When Sc_Al× in Al₂FeSc (space group P4/mmm) (32-atom simulation cell, with respect to the elemental phases) is calculated with HSE06 (remark: doubtful: it includes the strain energy of another functional's geometry), the formation energy is -0.40 eV.

When Oᵢ× in BiAg₁₄Au (space group Amm2) (32-atom simulation cell, with respect to the elemental phases) is calculated with LDA (remark: doubtful: it includes the strain energy of another functional's geometry), the formation energy is -0.92 eV.

We ran SevenNet-0 (machine-learned potential) on V_Cu× (12-fold site) in AlCu₅P (space group P4/mmm) (28-atom simulation cell, with respect to the elemental phases) (remark: doubtful: it relaxed to a cell whose proportions differ from the given one's by over 8%) and found that its formation energy is 0.62 eV.

We ran PBEsol on Ce_Al× in AlIrCeH₂ (space group P6₃/mmc) (30-atom simulation cell, with respect to the elemental phases) and found that its formation energy is 1.60 eV.

When V_Pd× in CuPd₂Ta (space group I4/mmm) (32-atom simulation cell, with respect to the elemental phases) is calculated with r2SCAN+D3(BJ)-ATM, the formation energy is 2.69 eV.

We ran GAM on Cu_Sn× in SnCuAg₂Se₄ (space group I-4) (32-atom simulation cell, with respect to the elemental phases) (remark: doubtful: it includes the strain energy of another functional's geometry) and found that its formation energy is 1.64 eV.

When Zn_Hg× (site 2 of 2) in Zn₃Hg₂Se₅ (space group Cm) (30-atom simulation cell, with respect to the elemental phases) is calculated with SevenNet-0 (machine-learned potential), the formation energy is -1.09 eV.

When Taᵢ× in Nb₅TaC₃ (space group R3) (36-atom simulation cell, with respect to the elemental phases) is calculated with PBEsol, the formation energy is 6.99 eV.

When V_N× in MoTa₂N₃ (space group P-62m) (36-atom simulation cell, with respect to the elemental phases) is calculated with HSE06 (remark: doubtful: it includes the strain energy of another functional's geometry), the formation energy is 2.15 eV.

When Vac_Nb× (next to 3 Nb, 12 V and 1 Zr) in V₈Nb₃Zr (space group P3m1) (36-atom simulation cell, with respect to the elemental phases) is calculated with HSE06 (remark: doubtful: it includes the strain energy of another functional's geometry), the formation energy is 5.61 eV.

We ran r2SCAN+D4 on V_Te× (site 4 of 4) in In₅ZnTe₈ (space group C2) (28-atom simulation cell, with respect to the elemental phases) and found that its formation energy is 0.45 eV.

When a neutral Zr vacancy in ZrTiSe2Te2 (space group P3m1) (24-atom cell, from the pure elements) is calculated with LDA (remark: doubtful: it includes the strain energy of another functional's geometry), the formation energy is 5.13 eV.

We ran PBEsol on a neutral Co vacancy in PrCo2Si2 (space group I4/mmm) (25-atom cell, from the pure elements) and found that its formation energy is 1.69 eV.

When Hᵢ× in Sn₃Pt₁₂Sc (space group P4/mmm) (32-atom simulation cell, with respect to the elemental phases) is calculated with AM05 (remark: doubtful: it includes the strain energy of another functional's geometry), the formation energy is 0.28 eV.

We ran PET-OMat-S+D3(BJ) (machine-learned potential) on V_I× (next to 1 Ge) in Cs₂GeI₄ (space group I4/mmm) (35-atom simulation cell, with respect to the elemental phases) and found that its formation energy is 2.01 eV.

We ran PBEsol on a neutral Ag interstitial in Au3Ag (space group Cmmm) (32-atom cell, Au-rich) and found that its formation energy is 4.15 eV.

We ran PBEsol on V_N× (site 1 of 6) in InSc₄YN₆ (space group P3m1) (36-atom simulation cell, with respect to the elemental phases) and found that its formation energy is 3.23 eV.

We ran PET-OMat-S (machine-learned potential) on V_Ni× (site 2 of 3) in Ni₃Fe₄ (space group P-1) (Fe-rich limit, 28-atom supercell) and found that its formation energy is 1.86 eV.

We ran PET-OMat-S (machine-learned potential) on a neutral Ni-on-Co antisite in FeCo2PtNi4 (space group P4mm) (32-atom cell, from the pure elements) and found that its formation energy is -0.04 eV.

When V_Hg× (site 2 of 2) in Zn₃Hg₂CdSe₆ (space group Pmm2) (24-atom simulation cell, with respect to the elemental phases) is calculated with HSE06 (remark: doubtful: it includes the strain energy of another functional's geometry), the formation energy is 3.20 eV.

When V_Ni× in AlCuNiZr (space group P-3m1) (32-atom simulation cell, with respect to the elemental phases) is calculated with PBEsol, the formation energy is 1.95 eV.

When Si_Pt× (10-fold site) in Pt₆Ca₂Si₃ (space group P31m) (33-atom simulation cell, with respect to the elemental phases) is calculated with LDA (remark: doubtful: it includes the strain energy of another functional's geometry), the formation energy is 0.41 eV.

When a neutral Y-on-Al antisite (site 2 of 2) in Y5ScAl4 (space group P4/mmm) (40-atom cell, from the pure elements) is calculated with HSE06 (remark: doubtful: it includes the strain energy of another functional's geometry), the formation energy is 1.47 eV.

We ran HSE06 on a neutral Au vacancy in CsK3Au2Sb2 (space group Pm) (32-atom cell, from the pure elements) (remark: doubtful: it includes the strain energy of another functional's geometry) and found that its formation energy is 1.53 eV.